First-principles data

Calculations on an O atom (neighbours Ga at 1.85 Å (which has 4 O), Zn at 1.91 Å (3 O), Zn at 2.06 Å (4 O), Zn at 2.08 Å (3 O); 3.04 Å from the defect) at an O vacancy (charge 0; the missing O was bonded to 1 Ga and 3 Zn; nearest metals Ga at 1.6 Å, Zn at 1.7 Å, Zn at 2.5 Å, Zn at 2.6 Å and Zn at 3.7 Å) in low-density a-InGaZnO4 (ρ = 5.24 g/cm³) with r²SCAN with half a core hole (remark: such values missed their lab check; a learned potential made the glass) yield an oxygen K-edge absorption threshold shift ΔE relative to the same atom in the absence of the defect of -0.09 eV and an O K-edge NEXAFS centroid shift referenced to the same atom without the defect of 0.03 eV.